First-principles data

ordered Na0.25Li0.75H (Pm-3m) by r2SCAN => E_form -0.37 eV per atom
In4Ga2P3As3 (Cm) by PBEsol => E_form -0.23 eV per atom
KHF2 (I4/mcm) by SevenNet-0 (machine-learned potential) => E_form -2.29 eV per atom [lab value: formation enthalpy = -927.7 kJ/mol (298.15 K)]
Ba6SnSiO10 (I-42m) by PBEsol => E_form -2.66 eV per atom